{"compound": "InBiO4", "space_group": "#15", "method": "PET-OMat-S (machine-learned potential)", "volume [Å³/atom]": 13.2}